Calculations on YPd₁₅In₄ [No. 123] with r2SCAN yield an average QTAIM atomic volume of Y of 13.0 Å^3, an average QTAIM atomic volume of Pd of 16.9 Å^3 and an average QTAIM atomic volume of In of 14.7 Å^3.
With r2SCAN, we obtain for Mg₄Ag₅Ga₂ [No. 12] a spectral position of the reflectivity minimum of 600 nm and a minimum reflectance of the dip of 69 %.
Calculations on Na₃GaH₆ [No. 36] with r2SCAN yield a c-axis electron effective mass of 0.49 m₀, an electron effective mass along a of 1.0 m₀ and an effective electron mass in the b direction of 1.0 m₀.
With r2SCAN, we obtain for MgGa [No. 51] a gallium 4s density of states at the Fermi energy per eV per gallium atom of 0.10 and a gallium 4p density of states at the Fermi energy per eV per gallium atom of 0.38.